rock-salt ZnS (Fm-3m): calculated and measured properties

### Bulk modulus
| source | value | notes |
|---|---|---|
| revPBE | 87.38 GPa | calculated |
| CHGNet 0.3.0 (machine-learned potential) | 87.52 GPa | calculated |
| SevenNet-l3i5 (machine-learned potential) | 88.22 GPa | calculated |
| HSE | 95.51 GPa | calculated |
| PET-OMAD-S (machine-learned potential) | 87.94 GPa | calculated |
| DFT-LDA | 109.7 GPa | calculated |
| GGA-PBEsol | 99.97 GPa | calculated |
| GGA-PBE | 86.79 GPa | calculated |
| optB88-vdW | 88.21 GPa | calculated |
| MACE-MPA-0 (machine-learned potential) | 84.49 GPa | calculated |
| r²SCAN | 98 GPa | calculated |
| lab | 85 GPa | high-pressure phase, extrapolated to zero pressure, diamond-anvil powder XRD |